First-principles data

Al5 Co2 Ir1 Ni2 (P4mm, no. 99), neutral nickel monovacancy (next to 8 Al, 2 Co and 4 Ni), 40-atom cell by PBEsol+DMFT => largest long-lived d-shell local moment in the paramagnetic state 0.332 μ_B, largest instantaneous d-shell magnetic moment 1.345 μ_B
Ca4 Sr3 Zn1 (P4/mmm, no. 123), (110) slab, 11.0 Å film by LDA => calculated band gap E_g 0.0 eV
PbFCl-type PbFI, freestanding sheet, 2 layers by HSEsol => valence band maximum below the vacuum level 7.0 eV
Cd3HgSeTe3 (P1) by r2SCAN => cell parameter a 4.578 angstrom, b-axis length 7.900 angstrom, unit cell dimension c 7.911 angstrom
Mg1 Mn1 Sn4 (Fmmm, no. 69), neutral manganese monovacancy, 24-atom cell by r²SCAN+rVV10 => density of states N(E) averaged over approximately E_F ± 0.4 eV 0.477 states/eV per atom, spin polarization ratio near the Fermi energy -3.06 %, net spin magnetisation per cell 3.096 μ_B, max. atomic spin moment m_s 3.679 μ_B
Al3 Zn4 (P63/m, no. 176), (0001) slab, 9.2 Å film by r2SCAN => ⟨d_NN⟩ 2.718 angstrom, film thickness (nucleus to nucleus) 7.003 angstrom, shortest interatomic distance 2.701 angstrom
As2 B2 Ga1 Sb1 (Imm2, no. 44) by PET-MAD-S 1.6 (machine-learned potential) => θ_D from elastic constants 441.6 K
Ga3 N2 Y7 (P2/m, no. 10), substitutional indium impurity at the gallium site (12-fold site), 1 in 6 by PET-MAD-S 1.6 (machine-learned potential) => substitutional energy -0.3 eV
Co1 Ge1 (Pnma, no. 62), (001) slab, 12.1 Å film by MGGAC => density of states N(E) averaged over approximately E_F ± 0.2 eV 0.719 states/eV per atom
Chevrel-phase UMo6S8 by HISS => max. atomic spin moment m_s 2.519 μ_B
V5Co8 (R-3m), (10-11) surface, 3.9 Å film by PBEsol => surface energy γ 3.1 J/m^2
As2 Ga3 In1 N2 (Cm, no. 8) by r2SCAN => ΔE_f 0.0 eV per atom
Pt2PdB (Cmcm), (100) surface, 8.4 Å film by r2SCAN => ⟨d_NN⟩ 2.156 angstrom, film thickness (nucleus to nucleus) 6.826 angstrom, shortest interatomic distance 2.060 angstrom
Ag2 In1 Mg2 (P4/mbm, no. 127), (100) slab, 7.5 Å film by r2SCAN (remark: doubtful) => density of states N(E) averaged over approximately E_F ± 0.2 eV 0.370 states/eV per atom
CaBiO2I (I4mm), (100) surface, 4.0 Å film by HSE06 => surface energy γ 0.4 J/m^2
Sr4 Zn1 (I4/mmm, no. 139) by HSE06 => average volume per atom 46 Å³ per atom